Simulation summary

Crystal	Case	Theory	Remark	Result
gaseous B(tBu)Cl2	name: (tert-butyl)dichloroborane	r²SCAN-D4//ωB97X-D3(BJ)	this method's mean absolute error is over its lab check's limit	vertical IP 10.01 eV
gaseous TiCl2(OH)2	name: dichlorodihydroxotitanium	CCSD(T)//ωB97X-D3(BJ)	not checked against measurements	vertical IP 11.29 eV; adiabatic ionisation energy 10.63 eV; vertical first electron affinity 1.04 eV; adiabatic electron affinity E_ea 1.76 eV
gaseous IrCp(C4H6)	name: (butadiene)(cyclopentadienyl)iridium	PBE0-D3(BJ)//ωB97X-D3(BJ)	not checked against measurements	vertical IP 7.22 eV; adiabatic ionisation energy 6.78 eV
gaseous MoF3Cl3	name: trichlorotrifluoromolybdenum	PBE0-D3(BJ)//ωB97X-D3(BJ)	not checked against measurements	vertical IP 11.47 eV; adiabatic ionisation energy 10.58 eV; vertical first electron affinity 4.35 eV; adiabatic electron affinity E_ea 4.65 eV; anion VDE 4.85 eV
gaseous TaH2Cl3	name: trichlorodihydridotantalum	ωB97M-V//ωB97X-D3(BJ)	not checked against measurements	vertical IP 10.72 eV; ionization energy (adiabatic, cation rearranged) 8.45 eV; vertical first electron affinity 1.60 eV; adiabatic electron affinity E_ea 1.94 eV; anion VDE 2.27 eV
gaseous IrCp(NMe3)	name: (cyclopentadienyl)(trimethylamine)iridium	PBE0-D3(BJ)//ωB97X-D3(BJ)	not checked against measurements; an electronic state is unsure	vertical IP 5.55 eV
gaseous YOCl	name: chlorooxoyttrium	CCSD(T)//ωB97X-D3(BJ)	not checked against measurements	vertical IP 9.45 eV; adiabatic ionisation energy 9.00 eV; vertical first electron affinity 1.33 eV; adiabatic electron affinity E_ea 1.44 eV; anion VDE 1.47 eV
gaseous BMe2(NMe2)	name: (dimethylamino)dimethylborane	r²SCAN-D4//ωB97X-D3(BJ)	this method's mean absolute error is over its lab check's limit	vertical IP 8.71 eV
gaseous n-C3F7I	name: heptafluoro-1-iodopropane	ωB97M-V//ωB97X-D3(BJ)	-	vertical IP 10.33 eV; adiabatic ionisation energy 10.04 eV
gaseous NiCl2(NHMe2)	name: dichloro(dimethylamine)nickel	B2GP-PLYP-D3(BJ)//ωB97X-D3(BJ)	not checked against measurements	vertical IP 9.93 eV; vertical first electron affinity 2.26 eV; adiabatic electron affinity E_ea 2.35 eV; anion VDE 2.50 eV
gaseous SnCl(NMe2)2	name: chlorobis(dimethylamido)tin	B2GP-PLYP-D3(BJ)//ωB97X-D3(BJ)	not checked against measurements	vertical IP 7.44 eV; vertical first electron affinity 2.02 eV; adiabatic electron affinity E_ea 2.69 eV; anion VDE 3.29 eV
gaseous TeMe(SiH3)	name: methyl(silyl)tellurium	ωB97M-V//ωB97X-D3(BJ)	not checked against measurements	vertical IP 8.16 eV; adiabatic ionisation energy 7.98 eV; adiabatic electron affinity (optimised anion fragmented but still loosely held together) 0.21 eV
gaseous AlH(SiMe3)	name: hydrido(trimethylsilyl)aluminium	B2GP-PLYP-D3(BJ)//ωB97X-D3(BJ)	not checked against measurements	vertical IP 6.75 eV; adiabatic ionisation energy 5.97 eV; vertical first electron affinity 0.62 eV; adiabatic electron affinity E_ea 1.11 eV; anion VDE 1.52 eV
gaseous GaMe3(NMe3)	name: trimethyl(trimethylamine)gallium	PBE0-D3(BJ)//ωB97X-D3(BJ)	not checked against measurements	vertical IP 8.46 eV; adiabatic ionisation energy 7.52 eV
gaseous SnI2	name: tin diiodide	B2GP-PLYP-D3(BJ)//ωB97X-D3(BJ)	not checked against measurements	vertical IP 8.79 eV; ionization energy (adiabatic, cation rearranged) 8.65 eV; adiabatic electron affinity E_ea 1.84 eV
gaseous AlMe(Me-amd)	name: (N,N'-dimethylacetamidinato)(methyl)aluminium	CCSD(T)//ωB97X-D3(BJ)	not checked against measurements	vertical IP 5.98 eV; adiabatic ionisation energy 4.94 eV; vertical first electron affinity 0.14 eV; adiabatic electron affinity E_ea 0.43 eV; anion VDE 0.79 eV
gaseous ClF5	name: chlorine pentafluoride	PBE0-D3(BJ)//ωB97X-D3(BJ)	not checked against measurements	vertical IP 13.21 eV; adiabatic ionisation energy 12.48 eV; vertical first electron affinity 1.27 eV; adiabatic electron affinity E_ea 4.11 eV; anion VDE 6.07 eV
gaseous HCOOH	name: formic acid	PBE0-D3(BJ)//ωB97X-D3(BJ)	-	vertical IP 11.34 eV; adiabatic ionisation energy 11.04 eV
gaseous BiH	name: bismuth monohydride	ωB97M-V//ωB97X-D3(BJ)	not checked against measurements	vertical IP 8.01 eV; vertical first electron affinity 1.26 eV; adiabatic electron affinity E_ea 1.27 eV; anion VDE 1.27 eV
gaseous TiCl(NH2)	name: amidochlorotitanium	B2GP-PLYP-D3(BJ)//ωB97X-D3(BJ)	not checked against measurements	vertical IP 7.36 eV; adiabatic ionisation energy 7.15 eV
gaseous SiH3(NHtBu)	name: (tert-butylamino)silane	r²SCAN-D4//ωB97X-D3(BJ)	not checked against measurements	vertical IP 8.47 eV; adiabatic ionisation energy 8.08 eV
gaseous Ru(chd)(CO)2	name: dicarbonyl(1,3-cyclohexadiene)ruthenium	r²SCAN-D4//ωB97X-D3(BJ)	not checked against measurements	vertical IP 7.90 eV; adiabatic ionisation energy 6.98 eV; vertical first electron affinity 0.99 eV; adiabatic electron affinity E_ea 1.34 eV; anion VDE 1.49 eV
gaseous MeNHNH2	name: methylhydrazine	CCSD(T)//ωB97X-D3(BJ)	-	vertical IP 9.46 eV; adiabatic ionisation energy 7.61 eV
gaseous WO2Me2	name: dimethyldioxotungsten	B2GP-PLYP-D3(BJ)//ωB97X-D3(BJ)	not checked against measurements; spin-contaminated	vertical IP 11.26 eV